r2SCAN+rVV10 run on AlN(10-10), with one NH2 on each top Al and one H on each top N, Cl atom (bonded to B) of intact adsorbed BCl3, coverage 1.08 per nm² finished: interatomic distance between bonded Cl and B atoms = 1.83 Å, height along the surface normal, measured from the adsorbate-free slab's topmost heavy atom = 2.9 Å